First-principles data

* tetragonal (P42/nmc) ZrO2 with Ca on 3.12% of the cation sites and compensating vacancies on 1.56% of the O sites, stress-free, one quasi-random Zr31CaO63 cell: LDA (remark: the same calculation in r2SCAN+rVV10 missed its lab check) mean static permittivity (at fixed strain) 38.5, lowest principal static permittivity (at fixed strain) 21.6, middle principal static permittivity (at fixed strain) 46.0, highest principal static permittivity (at fixed strain) 48.0
* Ba-substituted polar orthorhombic ZrO2 with Ba on 3.12% of cation sites and 1.56% of the O sites vacant to compensate it, fully relaxed, single Zr31BaO63 SQS: LDA mean static permittivity (at fixed strain) 24.9, static permittivity along the long axis a (at fixed strain) 21.7, static permittivity along b (at fixed strain) 26.2, static permittivity along the polar axis c (at fixed strain) 26.8
* tetragonal (P42/nmc) HfO2 with Si on 6.25% of the cation sites, clamped to the polar phase's (001) plane at -3% biaxial strain, in its own lowest orientation, one quasi-random Hf30Si2O64 cell: r²SCAN+rVV10 (remark: this method missed its lab check; the tetragonal cell is distorted, and is tetragonal only on average) mean static permittivity (at fixed strain) 27.3, static permittivity normal to the film (at fixed strain, with its fourfold axis along the film's normal) 21.6, lowest principal static permittivity (at fixed strain) 18.8, middle principal static permittivity (at fixed strain) 25.7, highest principal static permittivity (at fixed strain) 37.4
* (La,Al):ZrO2, tetragonal P42/nmc, 6.25% La plus 6.25% Al cation-site substitution with compensating vacancies on 3.12% of O sites, fully relaxed, single Zr28La2Al2O62 SQS: r²SCAN+rVV10 (remark: this method missed its lab check; the tetragonal cell is distorted, and is tetragonal only on average) mean static permittivity (at fixed strain) 27.7, lowest principal static permittivity (at fixed strain) 24.0, middle principal static permittivity (at fixed strain) 28.9, highest principal static permittivity (at fixed strain) 30.3
* Lu-substituted polar orthorhombic Hf0.5Zr0.5O2 with Lu on 6.25% of cation sites and 1.56% of the O sites vacant to compensate it, (001) film, ε_xx = ε_yy = 0%, single SQS cell (Hf15Zr15Lu2O63): r²SCAN (remark: not checked against measurements) mean static permittivity (at fixed strain) 23.2, static permittivity normal to the film (at fixed strain) 24.8, mean optical permittivity 4.80, static permittivity along the long axis a (at fixed strain) 20.2, static permittivity along b (at fixed strain) 24.7, static permittivity along the polar axis c (at fixed strain) 24.8
* P21/c-phase HfO2 with 12.5% of cation sites Y, 6.25% of cation sites Ce and 3.12% of O sites vacant to compensate charge, fully relaxed, single Hf26Y4Ce2O62 SQS: LDA mean static permittivity (at fixed strain) 18.0, lowest principal static permittivity (at fixed strain) 16.3, middle principal static permittivity (at fixed strain) 17.9, highest principal static permittivity (at fixed strain) 20.0
* tetragonal ZrO2 in P42/nmc with Ge at 3.12% of the cation sites and uncompensated O vacancies at 1.56% of the O sites, fully relaxed, single Zr31GeO63 SQS: r²SCAN+rVV10 (remark: this method missed its lab check) mean static permittivity (at fixed strain) 44.6, lowest principal static permittivity (at fixed strain) 19.5, middle principal static permittivity (at fixed strain) 56.4, highest principal static permittivity (at fixed strain) 57.9
* Ca-substituted polar orthorhombic ZrO2 with Ca on 3.12% of cation sites and 1.56% of the O sites vacant to compensate it, (111) film, ε_xx = ε_yy = +1%, single SQS cell (Zr31CaO63): LDA (remark: not checked against measurements) mean static permittivity (at fixed strain) 25.8, static permittivity normal to the film (at fixed strain) 25.9, mean optical permittivity 5.42, static permittivity along the long axis a (at fixed strain) 21.8, static permittivity along b (at fixed strain) 27.4, static permittivity along the polar axis c (at fixed strain) 28.1
* Zn-doped, O-deficient tetragonal Hf0.5Zr0.5O2 (P42/nmc) with Zn on 3.12% of cation sites and compensating vacancies on 1.56% of O sites, 0% biaxial strain relative to the polar phase's (111) plane, lowest-energy orientation for this phase, one Zr16Hf15ZnO63 SQS cell: GGA-PBEsol (remark: the same calculation in r2SCAN+rVV10 missed its lab check) mean static permittivity (at fixed strain) 59.2, static permittivity normal to the film (at fixed strain, with its fourfold axis at about 55° to the film's normal) 70.3, lowest principal static permittivity (at fixed strain) 20.5, middle principal static permittivity (at fixed strain) 65.5, highest principal static permittivity (at fixed strain) 91.5
* polar orthorhombic (Pca21) ZrO2 with Ce on 6.25% of the cation sites, with the dopants filling adjacent cation planes in turn, normal to the polar phase's c axis, stress-free, Zr30Ce2O64 cell: r²SCAN+rVV10 mean static permittivity (at fixed strain) 26.6, static permittivity along the long axis a (at fixed strain) 22.4, static permittivity along b (at fixed strain) 27.9, static permittivity along the polar axis c (at fixed strain) 29.5
* Nd-doped, O-deficient tetragonal ZrO2 (P42/nmc) with Nd on 6.25% of cation sites and compensating vacancies on 1.56% of O sites, +2% biaxial strain relative to the polar phase's (001) plane, lowest-energy orientation for this phase, one Zr30Nd2O63 SQS cell: r²SCAN (remark: the same calculation in r2SCAN+rVV10 missed its lab check; the tetragonal cell is distorted, and is tetragonal only on average) mean static permittivity (at fixed strain) 32.0, static permittivity normal to the film (at fixed strain, with its fourfold axis in the film's plane) 36.8, lowest principal static permittivity (at fixed strain) 19.5, middle principal static permittivity (at fixed strain) 33.3, highest principal static permittivity (at fixed strain) 43.3
* Ba-substituted polar orthorhombic ZrO2 with Ba on 6.25% of cation sites and 3.12% of the O sites vacant to compensate it, (111) film, ε_xx = ε_yy = -2%, single SQS cell (Zr30Ba2O62): LDA (remark: not checked against measurements) mean static permittivity (at fixed strain) 24.5, static permittivity normal to the film (at fixed strain) 27.1, mean optical permittivity 5.44, static permittivity along the long axis a (at fixed strain) 21.1, static permittivity along b (at fixed strain) 23.7, static permittivity along the polar axis c (at fixed strain) 28.8